Calculated properties

OsAl (Pm$\bar{3}$m), vacancy-mediated migration of copper, substitutional on the Os site, paired with V_Os by RPBE on r2SCAN geometries (remark: not checked against measurements; an upper bound; activation energies built on it missed their lab check) => barrier to long-range 3D migration 2.88 eV, maximum saddle-point energy of the dopant-moving jumps, with the lowest dopant–vacancy pair as zero 1.85 eV
theta-Al$_{2}$O$_{3}$, diffusion of oxygen-site carbon via oxygen vacancies, path: the lowest for long-range travel along one line, charge 0 by HSE06 (remark: depends on the cell's size; not checked against measurements) => migration energy 3.26 eV, migration volume (positive if pressure raises the barrier) -1.6 Å³, rate of change of the diffusion barrier with equibiaxial tensile strain in the (001) plane 680 meV/%, change in migration barrier per unit tensile strain, uniaxial stress along [100] 597 meV/%
diffusion of the pair of substitutional Cl and a vacancy on Si sites along the coincidence interface of tetragonal MoSi2(110) with N-terminated TiN(111), domain-matched at 4:9 surface unit cells, 0.1° twist, TiN carrying strains of 0.9% and 0.6% by PBEsol (remark: the same calculation in r2SCAN missed its lab check; an idealized interface) => energy barrier to migration along [$\bar{1}$11] 2.58 eV, migration energy barrier for the in-plane direction perpendicular to [$\bar{1}$11] 2.58 eV, lowest-direction migration energy relative to bulk 1.17 eV, migration barrier in the easiest direction minus the bulk's, plus the segregation energy -1.51 eV
Mo$_{2}$C (Pbcn), interstitial silicon ($\mathrm{Si_{i}}$) diffusion, a < c < b by PBEsol on r2SCAN geometries (remark: not checked against measurements) => activation energy for migration in the [001] direction 1.49 eV, barrier to migration parallel to the (010) plane 2.52 eV, barrier to long-range 3D migration 2.69 eV, dissolution energy of Si at the rate-limiting saddle point (reference: bulk silicon) 4.98 eV